## Cl on S's site with added H near the interface of amorphous HfO2 on monolayer MoS2, 1.3 Å into the monolayer MoS2 from interface 1
HISS results
remark: one site in one model; one charge is only metastable; the same calculation in HSE06 missed its lab check
energy separation from the monolayer MoS₂ VBM up to the (0/-1) transition level: 2.43 eV
energy separation from the monolayer MoS₂ VBM up to the (-1/-2) transition level: 2.56 eV